orthorhombic Ta₂RuCo₅ (Cmmm) by MS-B86bl => density of states N(E) averaged over approximately E_F ± 0.4 eV 0.834 states/eV per atom
monoclinic Mn₂CoBi₃S₆ (C2/m) by HSE06 => density of states N(E) averaged over approximately E_F ± 0.4 eV 0.284 states/eV per atom, spin polarization near E_F 54.05 %, largest single-site spin moment (m_max) 4.118 Bohr magnetons